Compound & Space group & Case & Theory & Remark & Result \\
\hline
(010) orthorhombic Sc$_2$Ni$_2$Zn surface & Immm & t$_{film}$ = 7.7 Å & PBEsol & - & DOS within ~0.2 eV of E$_F$ 0.957 states/eV per atom \\
rhombohedral YNi$_2$In & R$\bar{3}$m & - & MACE-MPA-0 (machine-learned potential) & - & single-crystal elastic constant C44 36.28 GPa; Poisson's ratio (Voigt–Reuss–Hill average) 0.286; v$_L$ (polycrystal) 3.762 km s⁻¹; speed of sound (shear waves, polycrystal) 2.059 km s⁻¹; elastic-constant Debye temperature T$_D$ 260.3 K \\
rhombohedral V$_2$Mo$_2$Al$_3$ & R$\bar{3}$m & - & PET-OMAD-S (machine-learned potential) & without LO-TO splitting & highest Γ-point phonon frequency 359 1/cm \\
monoclinic ScInGe$_2$O$_7$ & C2 & Zr-on-Sc substitution, substitution level 1/4 & r²SCAN & - & cell parameter a 6.740 angstrom; b 8.770 angstrom; c 4.926 angstrom; ⟨d⟩ from the doped site to its 6 NNs 2.110 angstrom; lattice volume change on a per-atom basis 1.373 % \\